{"compound": "In3GaAs4", "space_group": "P-4m2", "system": "+0.75% isotropic strain within the (110) plane", "method": "PET-OMAD-S (machine-learned potential)", "lowest q = 0 optical phonon frequency ν_opt (minus sign if imaginary) [cm⁻¹]": 45.65}
{"compound": "VCr3B2", "space_group": "Fmm2", "system": "+0.8% strain applied along the [001] axis", "method": "PBEsol", "lowest q = 0 optical phonon frequency ν_opt (minus sign if imaginary) [cm⁻¹]": -126.9}
{"compound": "L12 Ni3Sn", "system": "-0.8% strain applied along the [001] axis", "method": "HSE06", "lowest q = 0 optical phonon frequency ν_opt (minus sign if imaginary) [cm⁻¹]": 143.3}
{"compound": "Sc3NiAu2", "space_group": "P4/mmm", "method": "PBEsol", "lowest q = 0 optical phonon frequency ν_opt (minus sign if imaginary) [cm⁻¹]": 54.43}
{"compound": "LaReSi2", "space_group": "Cmcm", "method": "HSE06", "lowest q = 0 optical phonon frequency ν_opt (minus sign if imaginary) [cm⁻¹]": 58.27}
{"compound": "NiO2", "space_group": "P63mc", "system": "-1.5% biaxial strain in the (0001) plane", "method": "HSE06+D3", "lowest q = 0 optical phonon frequency ν_opt (minus sign if imaginary) [cm⁻¹]": 19.38}
{"compound": "c-hafnium oxide", "method": "PET-OMat-S (machine-learned potential)", "lowest q = 0 optical phonon frequency ν_opt (minus sign if imaginary) [cm⁻¹]": 235.1}
{"compound": "sodium aluminate (NaAlO2)", "space_group": "I-42d", "method": "PET-OMat-S (machine-learned potential)", "lowest q = 0 optical phonon frequency ν_opt (minus sign if imaginary) [cm⁻¹]": 158.7}
{"compound": "ZrSe2I2", "space_group": "C2/m", "method": "vdW-DF2", "lowest q = 0 optical phonon frequency ν_opt (minus sign if imaginary) [cm⁻¹]": 40.53}
{"compound": "molybdenum mononitride (MoN)", "space_group": "P6_3/mmc", "system": "-2.4% isotropic strain within the (10-10) plane", "method": "HSE06", "lowest q = 0 optical phonon frequency ν_opt (minus sign if imaginary) [cm⁻¹]": 128.7}
{"compound": "Sb2SSeTe", "space_group": "P2_1/m", "system": "+1% isotropic strain within the (010) plane", "method": "rVV10", "lowest q = 0 optical phonon frequency ν_opt (minus sign if imaginary) [cm⁻¹]": 32.67}
{"compound": "CaZn3O4", "space_group": "P-43m", "method": "PBEsol", "lowest q = 0 optical phonon frequency ν_opt (minus sign if imaginary) [cm⁻¹]": 131.8, "average high-frequency dielectric constant": 4.495, "isotropic average of the lattice thermal conductivity tensor at 300 K [W m⁻¹ K⁻¹]": 16.53, "average κL at 300 K (isotopically pure) [W m⁻¹ K⁻¹]": 17.30, "directionally averaged long-wavelength refractive index": 2.120, "birefringence (ne − no)": 0.000}
{"compound": "BaAgO2", "space_group": "P4/mmm", "method": "PBEsol", "lowest q = 0 optical phonon frequency ν_opt (minus sign if imaginary) [cm⁻¹]": 93.71}
{"compound": "SrMg2Bi2", "space_group": "I4/mmm", "system": "under biaxial strain of +2% in the (001) plane, other dimensions fixed", "method": "PBEsol+D3", "lowest q = 0 optical phonon frequency ν_opt (minus sign if imaginary) [cm⁻¹]": 51.23}
{"compound": "CsKH2I4", "space_group": "I422", "system": "on the lattice of CsRbH2I4", "method": "r2SCAN", "lowest q = 0 optical phonon frequency ν_opt (minus sign if imaginary) [cm⁻¹]": 15.63, "average high-frequency dielectric constant": 3.083, "directionally averaged long-wavelength refractive index": 1.756, "birefringence (ne − no)": -0.233}
{"compound": "PtAu2", "space_group": "P-3m1", "method": "PBEsol", "lowest q = 0 optical phonon frequency ν_opt (minus sign if imaginary) [cm⁻¹]": 55.39}